First-principles data

SOGGA gives KTlO2 (R3m) an E_form of -1.07 eV/atom.